| Compound | Space group | System | Theory | Remark | Result | experimental value |
|---|---|---|---|---|---|---|
| Ti₈Pt | I4/mmm, no. 139 | - | r²SCAN | - | theoretical density 6.429 g/cm^3; mean NN distance 2.759 Å; unit-cell edge length a 9.833 Å; unit-cell edge length c 3.088 Å; mean first-shell distance ⟨R⟩ for the Ti site 2.908 Å | - |
| SrCaV2O7 | C2 | - | PET-OMAD-S (machine-learned potential) | - | volume per atom 15.3 Å3/atom | - |
| Ta2CrFe | Pm-3m | - | v2-sregTM | doubtful | magnetic moment per atom 0.05 μB/atom | - |
| Mg₃P₂ | C2/m, no. 12 | ε_biax = -2.4% in the (001) plane, all other strains zero | HSE06 | - | calculated minimum vertical band gap 2.678 eV; E_strain 11.69 meV per atom; average in-plane stress (tensile positive) -4.126 GPa | unstrained Mg3P2 (Ia-3): band gap = 1.6 eV (approximate value) |
| Ba₂RuFeSe₆ | Fm3̄m, no. 225 | - | PBEsol+SOC | - | electronic DOS in a window of about ±0.2 eV centered on the Fermi energy 1.079 states/eV per atom; largest on-site spin moment 2.819 μB; maximum on-site orbital magnetic moment (absolute value) 0.075 μB | - |
| ordered Cd₀.₇₅Hg₀.₂₅S | R3m, no. 160 | (112̄0) in-plane biaxial strain of +1% | r²SCAN | - | onset energy of strong light absorption (abs. coeff. 10/μm) 2.590 eV; power reflection coefficient at 589 nm 19.85 %; index of refraction n for 589 nm light 2.571; imaginary refractive index (589 nm) 0.279; index of refraction n for 193 nm light 2.237; imaginary refractive index (193 nm) 1.720 | - |
| ordered Ge₀.₅Si₀.₅O₂ | P4̄2₁m, no. 113 | (001) in-plane biaxial strain of -0.8% | r²SCAN | - | electron effective mass 0.38 m_0 | - |
| H₈As₂ClF | F4̄3m, no. 216 | - | HSE06 | - | volume per atom 11.9 Å3/atom | - |